Formula; Space group; System; Theory; Remark; Result
the gas-phase oxidative addition Ru(CO)3 + HBr → RuHBr(CO)3; -; -; ωB97X-D3(BJ); -; "r(Br···H) in the product (cleaved bond) 3.23 Å; Br-H Mayer BO (cleaved bond, product) 0.00; interatomic distance R(Ru-Br) of the newly created bond in the product 2.46 Å; MBO(Ru–Br) for the new bond in the product 0.81; interatomic distance R(Ru-H) of the newly created bond in the product 1.54 Å; MBO(Ru–H) for the new bond in the product 0.92"
amorphous gallium-zinc oxide (1:1 Ga:Zn); -; "O atom (bonded to 2 Ga and 1 Zn; 3.18 Å from the defect) at an O vacancy (charge 0; the missing O was bonded to 1 Ga and 2 Zn; nearest metals Ga at 1.4 Å, Zn at 1.5 Å, Zn at 1.8 Å, Ga at 3.3 Å and Ga at 3.4 Å)"; LAK on r2SCAN geometries; "such values missed their lab check; a learned potential made the glass"; ¹⁷O quadrupole coupling C_Q (eQV_zz/h) 3.87 MHz
MgO; -; complex of a substitutional Ti impurity at the Mg site and a missing Mg atom, charge 0, atom: O with 1 Ti at 1.89 Å and 4 Mg at 2.05 to 2.25 Å, 1.9 Å from the defect; r2SCAN ΔSCF; such values missed their lab check; "O 1s core-electron binding energy shift (ΔCEBE) relative to the pristine lattice 0.32 eV; initial-state component of the oxygen 1s XPS chemical shift, referenced to the defect-free host 0.89 eV; final-state term of the O 1s CLS (referenced to the defect-free bulk) -0.57 eV"
o-HfO2; Pca2_1, #29; complex of a substitutional F impurity at the O site and a substitutional Mg impurity at the Hf site, charge 0, spin 1/2, on the O site with 3 Hf at a mean 2.10 Å, about C1 symmetry, nucleus: O with 3 Hf at 2.05 to 2.14 Å, 2.76 Å from the atom with the most spin; HSE06; "this charge is never the stable one; the electron may be partly the host's own"; "¹⁷O Fermi contact term -5.54 MHz; anisotropic ¹⁷O hyperfine coupling constant b (A∥ = a + 2b) -4.26 MHz; electric quadrupole interaction constant eQV_zz/h of O-17 2.34 MHz; asymmetry parameter of the electric-field-gradient (EFG) tensor 0.63; Voronoi spin population of the atom 0.022 electrons; s-orbital spin population in the atom's PAW sphere 0.001 electrons"
reaction Al(CH3CH(CH2)CH3)3* → Al(CH3CH(CH2)CH3)2* + CH3CH(CH2)CH3* on Al-terminated θ-CuAl2(001) precovered with 1.6 hfac per nm²; -; 1.83 nm² cell, hfac: hexafluoroacetylacetonate; optB88-vdW//rev-vdW-DF2; "the same calculation in rev-vdW-DF2 missed its lab check on clean surfaces' barriers; the barrier may be far too high, as the top wasn't joined to the reactant; no saddle, as the path falls straight to the products"; top of the proposed energy profile, with the gas-phase reactant as the zero of energy -0.82 eV
CdTe; -; missing Cd atom, charge -2, atom: Cd with 4 Te at 2.78 to 2.88 Å, 4.5 Å from the defect; r2SCAN ΔSCF; such values missed their lab check, which had only other elements; "Cd 3d core-electron binding energy shift (ΔCEBE) relative to the pristine lattice -0.61 eV; initial-state component of the cadmium 3d XPS chemical shift, referenced to the defect-free host -0.61 eV; final-state term of the Cd 3d CLS (referenced to the defect-free bulk) 0.00 eV"
the reaction Al(CH3CH(CH2)CH3)3I* → Al(CH3CH(CH2)CH3)2I* + CH3CH(CH2)CH3* on Al/Cu-terminated η2-CuAl(001) (axes b < c < a); -; -; harmonic transition-state theory on r2SCAN+rVV10//rev-vdW-DF2; "the same calculation in rev-vdW-DF2 missed its lab check on barriers; no saddle was found on the path"; "log10(k_1/s⁻¹), forward step, T = 200 °C 7.0; log10(k_1/s⁻¹), forward step, T = 300 °C 8.3; log10(k_1/s⁻¹), forward step, T = 400 °C 9.2; log10 of the reverse rate constant in s⁻¹ at 300 °C, per site at unit coverages 0.4"
unsupported ultrathin film of alpha-phase Ga2O3 (corundum, R-3c) consisting of 10 cation layers parallel to (10-10); -; indexed on a 5.0 × 5.0 × 13.4 Å cell, with 3 HF taken up on each face per 67 Å² cell; r2SCAN on r2SCAN+rVV10 geometries; "not checked against measurements; sensitive to the arrangement of H"; absolute electrostatic potential energy difference between the vacuum regions on either side of the slab 0.00 eV
amorphous indium-zinc oxide (2:1 In:Zn); -; O atom (bonded to 3 In and 1 Zn at 2.11 to 2.22 Å), defect-free, quenched sample 7; HSE06 on r2SCAN geometries; "such values missed their lab check; a learned potential made the glass"; ¹⁷O quadrupole coupling C_Q (eQV_zz/h) 3.08 MHz
the aqueous oxidation of the Si-Si bond of Si(SiH3)2(OH)-SiH3 (a cluster model of silicon) by H2O2; -; 4 further explicit waters, etchant at 1 mol/L, an alternative to the lowest path found, multistep oxidation; r2SCAN-D4/SMD//B3LYP-D4; this method missed its lab check; Δ‡G at 25 °C (greatest increase from the reactants or any preceding local minimum) 69.2 kJ mol⁻¹
2-atom Co cluster on the bare m-WO3(001) surface; -; unreacted with the surface; r2SCAN+rVV10; "this method missed its lab check; an atom lies within the surface"; energy difference between heaped or upright and flat-lying structures (former minus latter) 0.15 eV
bixbyite O3Y2; -; complex of a missing O atom and a H interstitial, charge -1, C1 symmetry; RPBE at r2SCAN's lattice; -; average distance between the defect H atom and 4 neighboring Y atoms 2.299 Å